Compound, Symmetry, Theory, Result
Ba6Au5Ge, "Cmmm, orthorhombic", r²SCAN, "ε″ (interband, 0.5 eV) 37; ε″ (interband, 0.75 eV) 33; ε″ (interband, 1 eV) 38; ε″ (interband, 1.25 eV) 19; ε″ (interband, 1.5 eV) 13; ε″ (interband, 2 eV) 6.6"
ZrAuGa, F-43m, r²SCAN, volume 20.5 Å³/atom
AgGa5S8, P-42m, r2SCAN shifted to the HSE06 gap, ordinary refractive index at 589 nm 2.46; refractive index n_c at 589 nm 2.52
SrNbF6, R-3m, HSE06, theoretical minimum direct band gap 2.38 eV
Mg3In7, "C2/m, monoclinic", r²SCAN, DOS(E_F) 0.37 per eV per atom
Ti3NbGa2N2, P3m1, r²SCAN, bulk modulus K 179 GPa
Ti3Ta2MoB4, "Amm2, orthorhombic", r²SCAN, volume 11.8 Å³/atom
Ta4NiAs, "I422, tetragonal", r²SCAN, V_zz at the Ta nucleus -19.3 ×10²¹ V/m²; asymmetry parameter of the electric field gradient at Ta 1; Ta NQCC (absolute value) 1482 MHz; max. NQR freq. (Ta) 284 MHz; V_zz at the Ni nucleus 4.64 ×10²¹ V/m²; asymmetry parameter of the electric field gradient at Ni 0.00